Simulation summary

Compound & Symmetry & System & Functional & Remark & Result \\
\hline
SrPdO2 & P4/mmm & +2% biaxial strain in the (100) plane, other dimensions held & PBEsol & - & electronic density of states near the Fermi level (within about 0.2 eV) 0.557 states/eV per atom; ⟨vF⟩ 2.491 10⁵ m/s; energy relative to the unstrained structure 8.420 meV/atom; avg. in-plane stress (+ = tension) 4.681 GPa \\
Ag2CuSn & P3m1 & at 7.5 GPa & r²SCAN+rVV10 & - & electronic density of states near the Fermi level (within about 0.2 eV) 0.316 states/eV per atom \\
ZrNCl & - & sheet, -1.5% uniaxial strain in its plane, at right angles to a shortest lattice vector & r2SCAN & - & energy relative to the unstrained structure 1.869 meV/atom; 2D uniaxial stress σ (positive in tension) -1.961 N/m \\
Hf2TiCN2 & I4/mmm & - & PBE & - & electronic density of states near the Fermi level (within about 0.2 eV) 0.271 states/eV per atom \\
rhombohedral BaSrTi2O6 & #160 & +1% equibiaxial strain in (0001) & PET-OMAD-S (machine-learned potential) & - & energy relative to the unstrained structure 2.390 meV/atom; avg. in-plane stress (+ = tension) 3.108 GPa \\
trigonal CdZn3S2Se2 & #156 & under 6 GPa & PBE & doubtful & low-frequency dielectric constant 9.5 \\
vacancy-ordered double perovskite Rb2PdCl6 & - & - & PBE & - & calculated band gap 1.29 eV \\
bcc Ga & #229 & - & WC & - & electronic density of states near the Fermi level (within about 0.2 eV) 0.410 states/eV per atom \\
tetragonal Ca2ZrPbO6 & #123 & - & PBEsol & doubtful: it includes the strain energy of another functional's geometry & formation energy per atom -2.37 eV per atom \\
trigonal Ca2SbCl & #156 & - & LDA & - & calculated band gap 1.21 eV \\
W2CoGa & Fm-3m & on the lattice of Fe2CoGa & PBE & doubtful & electronic density of states near the Fermi level (within about 0.2 eV) 0.725 states/eV per atom; ⟨vF⟩ 4.074 10⁵ m/s; max. atomic spin moment ms 0.903 μB \\
cubic TaC & - & - & PW91 & - & density of states at the Fermi level 0.318 states/eV per atom; ⟨vF⟩ 9.697 10⁵ m/s \\
monoclinic TiHf2NbO8 & #3 & - & PBE & - & max. atomic spin moment ms 0.353 μB \\
trigonal Pt3S2Se4 & #164 & - & RPBE & doubtful: it includes the strain energy of another functional's geometry & formation energy per atom -0.22 eV per atom \\
hexagonal Co2PdNi & #187 & - & MACE-MPA-0 (machine-learned potential) & - & formation energy per atom 0.10 eV per atom \\
rutile SnO2 & - & +2% equibiaxial strain in (001) & MACE-MPA-0 (machine-learned potential) & - & energy relative to the unstrained structure 7.910 meV/atom; avg. in-plane stress (+ = tension) 4.914 GPa \\